VPd4Cu3 in Pmma, #51, Nb-for-vanadium substitution (Nb_{V}), 1 in 4 by SevenNet-l3i5 (machine-learned potential) -> substitutional energy -0.6 eV
Ca2Ru3CoB4 in P-4m2, #115, C-for-B substitution (C_{B}) (next to 4 Ru), 1 in 16 by GGA-PBEsol -> substitutional energy 0.7 eV
Cu3P2O8 in R3, #146 by HSE (remark: not the ground state; doubtful) -> computed widest band gap in the vicinity of the Fermi level 3.373 eV
Nb5Se4 in I4/m, Cl substituting for Se, 1 in 12 by r2SCAN+SOC -> D(E) averaged from about 0.4 eV below to about 0.4 eV above EF 0.524 states/eV per atom